Calculated properties

Compound & System & Functional & Remark & Result \\
\hline
Pca2₁ Hf$_{0.5}$Zr$_{0.5}$O$_2$ with Mg on 3.12% and W on 3.12% of the cation sites & stress-free boundary conditions, one quasirandom Hf$_{15}$Zr$_{15}$MgWO$_{64}$ simulation cell, whole-cell polarization switching that swaps polar and spacer layers & r2SCAN+rVV10 & another path to the same state is lower & transition-state cell volume normalized per cation site 35.60 Å³; calculated electronic band gap (at the transition state) 3.4 eV \\
Zn-Ti co-doped wurtzite AlN with 16.7% Zn and 16.7% Ti on the cation sites & film orientation (0001), -3% biaxial strain, single quasi-random Al$_{32}$Zn$_8$Ti$_8$N$_{48}$ supercell, lowest unconstrained path located for switching 48 formula units & r2SCAN+rVV10 & - & transition-state cell volume normalized per cation site 21.38 Å³; axial ratio c/a at the transition state 1.709; calculated electronic band gap (at the transition state) 1.4 eV \\
orthorhombic antipolar Hf$_{0.5}$Zr$_{0.5}$O$_2$ (space group No. 61, Pbca) containing titanium on 12.5% of its cation sites & epitaxially strained to the (111) plane of the polar phase at -2% biaxial strain, in its own lowest-energy orientation, single Hf$_{14}$Zr$_{14}$Ti$_4$O$_{64}$ SQS & r2SCAN+rVV10 & - & cell volume normalized per cation site 31.94 Å³; average in-plane stress (positive = tensile, negative = compressive) -7.4 GPa \\
polar orthorhombic (Pca21) HfO2 with Y on 6.25% of the cation sites and compensating vacancies on 1.56% of the O sites & (111) film at -2% biaxial strain, one quasi-random Hf30Y2O63 cell, uniform polarization reversal with oxygen crossing the cation planes, through Pbcm & r2SCAN+rVV10 & - & transition-state cell volume normalized per cation site 32.21 Å³; calculated electronic band gap (at the transition state) 3.7 eV \\
Ca-Hf co-doped wurtzite GaN with 8.33% Ca and 8.33% Hf on the cation sites & film orientation (0001), 0% biaxial strain, single quasi-random Ga$_{40}$Ca$_4$Hf$_4$N$_{48}$ supercell, lowest unconstrained path located for switching 48 formula units & r2SCAN+rVV10 & - & transition-state cell volume normalized per cation site 24.42 Å³; axial ratio c/a at the transition state 1.624; calculated electronic band gap (at the transition state) 2.0 eV \\
t-phase Hf$_{0.5}$Zr$_{0.5}$O$_2$ (space group P42/nmc) with 6.25 cation% Mg and 6.25 cation% W & no applied stress, one SQS realization with cell contents Hf$_{14}$Zr$_{14}$Mg$_2$W$_2$O$_{64}$ & r2SCAN+rVV10 & the tetragonal cell is distorted, and is tetragonal only on average & cell volume normalized per cation site 33.53 Å³ \\
polar Pca2₁ HfO$_2$ containing La on 12.5% of cation sites together with compensating O-site vacancies on 3.12% of O sites & film orientation (001), -2% biaxial strain, single quasi-random Hf$_{28}$La$_4$O$_{62}$ supercell, lowest unconstrained path located for switching 32 formula units & r2SCAN+rVV10 & the polar phase is strongly distorted & transition-state cell volume normalized per cation site 33.92 Å³; calculated electronic band gap (at the transition state) 4.2 eV \\
vacancy-compensated Mg-doped Hf$_{0.75}$Zr$_{0.25}$O$_2$ in the antipolar Pbca structure, 6.25% Mg on cation sites, 3.12% V_O on O sites & no applied stress, one SQS realization with cell contents Hf$_{23}$Zr$_7$Mg$_2$O$_{62}$ & r2SCAN+rVV10 & - & cell volume normalized per cation site 32.99 Å³ \\
sulfur-substituted Zn$_{0.67}$Mg$_{0.33}$O in the wurtzite structure at an anion-site concentration of 2.08% & unstressed, one Zn$_{32}$Mg$_{16}$O$_{47}$S SQS, uniform polarity inversion across the flat-layer hexagonal state & r2SCAN+rVV10 & - & transition-state cell volume normalized per cation site 22.73 Å³; axial ratio c/a at the transition state 1.315; calculated electronic band gap (at the transition state) 2.1 eV \\
zincblende BeO with 25% Mg cation substitution & no applied stress, one SQS realization with cell contents Be$_{36}$Mg$_{12}$O$_{48}$ & r2SCAN+rVV10 & - & cell volume normalized per cation site 15.82 Å³ \\
polar Pca2₁ Hf$_{0.75}$Zr$_{0.25}$O$_2$ containing Gd on 6.25% of cation sites together with compensating O-site vacancies on 1.56% of O sites & σ = 0, Hf$_{23}$Zr$_7$Gd$_2$O$_{63}$ SQS (one configuration), homogeneous P reversal through Pbcm, O anions traversing the metal planes & r2SCAN+rVV10 & 4f levels left out & transition-state cell volume normalized per cation site 33.02 Å³; calculated electronic band gap (at the transition state) 3.8 eV \\
layered hexagonal GaN alloyed with Be and Ge (12.5% and 12.5% of the cation sublattice, respectively), flat layers imposed & no applied stress, one SQS realization with cell contents Ga$_{36}$Be$_6$Ge$_6$N$_{48}$ & r2SCAN+rVV10 & - & cell volume normalized per cation site 21.50 Å³; axial ratio 1.477 \\
layered hexagonal AlN alloyed with Ca and Zr (16.7% and 16.7% of the cation sublattice, respectively), flat layers imposed & on a wurtzite-phase (0001) template at +2% epitaxial strain, single quasirandom Al$_{32}$Ca$_8$Zr$_8$N$_{48}$ supercell & r2SCAN+rVV10 & - & cell volume normalized per cation site 22.47 Å³; axial ratio 1.354; average in-plane stress (positive = tensile, negative = compressive) -12.3 GPa \\
Hf$_{0.5}$Zr$_{0.5}$O$_2$ (polar orthorhombic, No. 29) doped with Y on 3.12% of cation sites and F on 1.56% of anion sites & zero stress, single Zr$_{16}$Hf$_{15}$YO$_{63}$F SQS, homogeneous polarization switching via the tetragonal phase & r2SCAN+rVV10 & - & transition-state cell volume normalized per cation site 33.74 Å³; calculated electronic band gap (at the transition state) 4.8 eV \\
polar Pca2₁ ZrO$_2$ containing Nd on 6.25% of cation sites together with compensating O-site vacancies on 1.56% of O sites & (111) film with ε$_{xx}$ = ε$_{yy}$ = 0% in the film plane, one Zr$_{30}$Nd$_2$O$_{63}$ SQS supercell, all polar units switched together via the tetragonal phase & r2SCAN+rVV10 & 4f levels left out & transition-state cell volume normalized per cation site 34.53 Å³; calculated electronic band gap (at the transition state) 3.9 eV \\
Hf$_{0.5}$Zr$_{0.5}$O$_2$ (polar orthorhombic, No. 29) doped with Al on 6.25% of cation sites and H on 3.12% of anion sites & σ = 0, Hf$_{15}$Zr$_{15}$Al$_2$O$_{62}$H$_2$ SQS (one configuration), homogeneous P reversal through Pbcm, O anions traversing the metal planes & r2SCAN+rVV10 & - & transition-state cell volume normalized per cation site 32.24 Å³; calculated electronic band gap (at the transition state) 4.4 eV \\
Ca-Ge co-doped wurtzite AlN with 16.7% Ca and 16.7% Ge on the cation sites & unstressed, one Al$_{32}$Ca$_8$Ge$_8$N$_{48}$ SQS, uniform polarity inversion across the flat-layer hexagonal state & r2SCAN+rVV10 & - & transition-state cell volume normalized per cation site 21.75 Å³; axial ratio c/a at the transition state 1.280; calculated electronic band gap (at the transition state) 1.7 eV \\
polar orthorhombic (Pca21) ZrO2 with Ti on 12.5% of the cation sites & (001) film at 0% biaxial strain, one quasi-random Zr28Ti4O64 cell, uniform polarization reversal with the polar and spacer layers swapping roles & r2SCAN+rVV10 & - & transition-state cell volume normalized per cation site 33.44 Å³; calculated electronic band gap (at the transition state) 3.5 eV \\
Pca21-phase ZrO$_2$ with magnesium on 3.12% of its cation sites, 1.56% of its O sites vacant to compensate and a further 1.56% vacant without compensation & σ = 0, Zr$_{31}$MgO$_{62}$ SQS (one configuration), homogeneous P reversal through Pbcm, O anions traversing the metal planes & r2SCAN+rVV10 & - & transition-state cell volume normalized per cation site 32.95 Å³; calculated electronic band gap (at the transition state) 1.5 eV \\
AlN in the NaCl (B1) structure containing 8.33% gallium and 8.33% lanthanum on the metal sites & no applied stress, one SQS realization with cell contents Al$_{40}$Ga$_4$La$_4$N$_{48}$ & r2SCAN+rVV10 & - & cell volume normalized per cation site 18.65 Å³ \\
Zn-Hf co-doped wurtzite AlN with 8.33% Zn and 8.33% Hf on the cation sites & +3% biaxially strained (0001) film, disorder represented by a single Al$_{40}$Zn$_4$Hf$_4$N$_{48}$ SQS, concerted polarization flip through the flat-layered hexagonal structure & r2SCAN+rVV10 & - & transition-state cell volume normalized per cation site 20.04 Å³; axial ratio c/a at the transition state 1.340; calculated electronic band gap (at the transition state) 2.6 eV \\
GaN in the NaCl (B1) structure containing 16.7% magnesium and 16.7% germanium on the metal sites & no applied stress, one SQS realization with cell contents Ga$_{32}$Mg$_8$Ge$_8$N$_{48}$ & r2SCAN+rVV10 & - & cell volume normalized per cation site 18.76 Å³ \\
polar Pca2₁ HfO$_2$ containing Be on 3.12% of cation sites together with compensating O-site vacancies on 1.56% of O sites & film orientation (001), +2% biaxial strain, single quasi-random Hf$_{31}$BeO$_{63}$ supercell, lowest unconstrained path located for switching 32 formula units & r2SCAN+rVV10 & - & transition-state cell volume normalized per cation site 34.35 Å³; calculated electronic band gap (at the transition state) 4.4 eV \\
Al$_{0.75}$Sc$_{0.25}$N with 6.25% cation-site Zr doping compensated by 2.08% cation-site vacancies in the layered-hexagonal (h-BN-type) phase, layers held planar & on a wurtzite-phase (0001) template at -1% epitaxial strain, single quasirandom Al$_{32}$Sc$_{12}$Zr$_3$N$_{48}$ supercell & r2SCAN+rVV10 & - & cell volume normalized per cation site 20.77 Å³; axial ratio 1.407; average in-plane stress (positive = tensile, negative = compressive) -26.6 GPa \\
polar Pca2₁ Hf$_{0.5}$Zr$_{0.5}$O$_2$ containing Er on 6.25% of cation sites together with compensating O-site vacancies on 1.56% of O sites & 0% biaxially strained (001) film, disorder represented by a single Hf$_{15}$Zr$_{15}$Er$_2$O$_{63}$ SQS, concerted polarization flip, polar and spacer layers exchanging roles & r2SCAN+rVV10 & 4f levels left out & transition-state cell volume normalized per cation site 33.86 Å³; calculated electronic band gap (at the transition state) 4.1 eV \\
GaN in the NaCl (B1) structure containing 12.5% lithium and 12.5% phosphorus on the metal sites & no applied stress, one SQS realization with cell contents Ga$_{36}$Li$_6$P$_6$N$_{48}$ & r2SCAN+rVV10 & - & cell volume normalized per cation site 18.36 Å³ \\